Simulation summary

Sc2Pt2CuZn (Ibam) by DFT (r2SCAN) → heat of formation -0.89 eV per atom
SrAgAs (P21/m) by DFT (r2SCAN) → heat of formation -0.87 eV per atom
Ac2BiScS6 (P21/c) by r2SCAN+rVV10 → heat of formation -1.96 eV per atom
Dy2Ru2O7 (Fd-3m) by DFT (r2SCAN) → heat of formation -2.48 eV per atom
NaLiPdSe2 (Cmc21) by DFT (r2SCAN) → heat of formation -0.95 eV per atom
BaSr2Pd9 (R-3m) by DFT (r2SCAN) → heat of formation -0.53 eV per atom
BaPdPtBi2 (P21/m) by r2SCAN+rVV10 → heat of formation -0.69 eV per atom
Zn2NiF6 (C2/m) by r2SCAN+U → heat of formation -2.40 eV per atom
Rb2ZnCrS4 (Fddd) by r2SCAN+rVV10 → heat of formation -1.10 eV per atom
KYPdCl6 (P312) by r2SCAN+rVV10 → heat of formation -1.92 eV per atom
TiV2Sb (Ama2) by DFT (r2SCAN) → heat of formation -0.30 eV per atom
NaSr2TcH6 (Fm-3m) by DFT (r2SCAN) → heat of formation -0.53 eV per atom
Mg5In4 (I4/mmm) by DFT (r2SCAN) → heat of formation -0.09 eV per atom
PaRhSbH (P3m1) by DFT (r2SCAN) → heat of formation -0.74 eV per atom
Nb3Cu4Si4 (Immm) by DFT (r2SCAN) → heat of formation -0.36 eV per atom
Ba8IrIn2 (C2/m) by DFT (r2SCAN) → heat of formation -0.28 eV per atom